DFT results

* fluorinated β-Ga2O3(010) with 11.6×10¹⁴ F/cm², ligand transfer F* + SiHCl(CH3)2 → H* + SiFCl(CH3)2, which hands H to a top Ga atom (originally bonded to 3 F and 2 O), 1.37 nm² cell: r2SCAN+rVV10 (remark: the surface is metastable, as it has a lower form) interatomic H-Ga distance in the activated complex (bond made by the reaction) 1.59 Å, interatomic Si-F distance in the activated complex (bond made by the reaction) 2.00 Å, Si-H separation at the saddle point (bond broken in the reaction) 1.74 Å, F–Ga distance at the saddle point, shorter of two bonds broken by the reaction 1.84 Å, F-Ga interatomic distance at the saddle point, longer of two bonds the reaction breaks 2.90 Å, lower limit of the imaginary vibrational frequency at the transition state 84 cm-1